[PBE] In2YN3 (Immm, No. 71), using the YSc2N3 cell parameters: mean nearest-neighbor separation = 2.303 Å, mean In-site bond distance (CN = 6) = 2.319 Å
[GW (G₀W₀@PBE)] AlInO3 (R3m, No. 160), using the GaAlO3 cell parameters: computed lowest direct bandgap = 1.900 eV
[PBEsol] Al2Sc2YN5 (Immm, No. 71): hole effective mass m_h* harmonically averaged over directions = 0.400 m0
[PBE] rutile-type VF2, +1% biaxial (001) strain at constant perpendicular cell length: lowest optical phonon frequency at Γ (imaginary shown as negative) = 81.36 cm⁻¹